Calculated properties

Task: estimate the r²SCAN+rVV10 result for the reaction [C2F3O2]* + Mo(CO)6 → [C2F3O2]Mo(CO)5* + CO at a full inhibitor layer of CF3COOH (bound by CF3COOH + OH* → C2O2F3* + H2O; 3.6 per nm²) on amorphous Al2O3 with 7.2 OH per nm² (1.11 nm² cell) (remark: an unconfirmed saddle; one patch of a glass that a learned potential made; the slab has a lower form).
Answer: transition-state Bader charge of the reacting O atom -1.23 e, transition-state Bader charge of the reacting Mo atom 1.45 e and transition-state Bader charge of the reacting C atom 1.16 e

Q: What does r²SCAN+rVV10 give for the reaction Ru(tmm)(CO)3 → Ru(tmm)(CO)2* + CO (Ru(tmm)(CO)3 = tricarbonyl(trimethylenemethane)ruthenium) at a full inhibitor layer of (dimethylamino)trimethylsilane (bound by SiMe3(NMe2) + H* → SiC3H9* + C2H7N; 0.7 per nm²) on methylated amorphous SiO2 (a model of SiOCH), with 2.8 Si-CH3 and 1.4 OH per nm² (1.45 nm² cell) (remark: one patch of a glass that a learned potential made; the slab may have a lower form)?
A: The transition-state Bader charge of the reacting O atom is -1.67 e, the transition-state Bader charge of the reacting Ru atom is 0.86 e and the transition-state Bader charge of the reacting C atom is 1.16 e.